Simulation summary

Calculations on Ni(110)/Cu2O(110) with r2SCAN+rVV10 yield a dipole potential step across the interface of 0.12 eV.
With r2SCAN+rVV10, we obtain for HoRh(110)/Y3Al5O12(110) a dipole potential step across the interface of 0.76 eV.
Calculations on cubic CdS(110)/cubic CdSe(110) with r2SCAN+rVV10 yield a dipole potential step across the interface of -0.01 eV.
Calculations on TiGa3(001)/InP(100) with r2SCAN+rVV10 yield a dipole potential step across the interface of -0.72 eV.
With r2SCAN+rVV10, we obtain for cubic C(100)/Tl2O(0001) a dipole potential step across the interface of 1.29 eV.
Calculations on tetragonal BaTiO3(100)/SrTiO3(100) with r2SCAN+rVV10 yield a dipole potential step across the interface of 2.97 eV.
With r2SCAN+rVV10, we obtain for NbAs(001)/Hf2N2S(01-11) a dipole potential step across the interface of 0.55 eV.
With r2SCAN+rVV10, we obtain for Cu2GeTe3(121)/GaPO4(10-10) a dipole potential step across the interface of -0.68 eV.
With r2SCAN+rVV10, we obtain for Si3Ge(112) [diamond structure (110)]/CuGaS2(110) a potential energy step across the interfacial dipole layer of 0.13 eV.
Calculations on Bi2Sn2O7(110)/Gd2Ti2O7(110) with r2SCAN+rVV10 yield a dipole potential step across the interface of 0.42 eV.
With r2SCAN+rVV10, we obtain for TlSbTe2(11-20)/As2Te3(001) a dipole potential step across the interface of -0.35 eV.
With r2SCAN+rVV10, we obtain for I-4 Zr3Te(100) on Fm-3m MgO(100) a dipole potential step across the interface of 1.56 eV.
Calculations on ZrNI/BiTeI bilayer with r2SCAN+rVV10 (remark: unreliable, as it has next to no gap) yield an interlayer dipole step of -0.03 eV.
Calculations on GaAs(111)B/AlP(111)A, fit 3 with r2SCAN+rVV10 yield a potential energy step across the interfacial dipole layer of 0.57 eV.
Calculations on YIr2(111)/SrAl4O7(100) with r2SCAN+rVV10 yield a dipole potential step across the interface of 1.35 eV.
Calculations on In2Se3-tet/Bi2Se3 bilayer with r2SCAN+rVV10 (remark: unreliable, as it has next to no gap) yield an interlayer dipole step of -0.038 eV.
Calculations on HfGe2(001)/SiO2(100) [I-42d] with r2SCAN+rVV10 yield a dipole potential step across the interface of -1.03 eV.
Calculations on MgAl2Se4 on HgI2 with r2SCAN+rVV10 yield an interlayer dipole step of -0.046 eV.
Calculations on SrBi2Ta2O9(110)/PdF4(110) with r2SCAN+rVV10 yield a dipole potential step across the interface of -2.42 eV.
With r2SCAN+rVV10, we obtain for PbFI/Bi2Te3 bilayer an interlayer dipole step of -0.079 eV.
With r2SCAN+rVV10, we obtain for ScAl3(111)/GaPO4(0001) a dipole potential step across the interface of 0.64 eV.
Calculations on GeSe/PbBi2Te4 bilayer with r2SCAN+rVV10 (remark: unreliable, as it has next to no gap) yield an interlayer dipole step of -0.002 eV.
Calculations on Bi2Te2S/Cu2WS4 bilayer with r2SCAN+rVV10 yield an interlayer dipole step of -0.037 eV.
With r2SCAN+rVV10, we obtain for CuPN2(100)/Na3Sb(0001) a dipole potential step across the interface of 2.60 eV.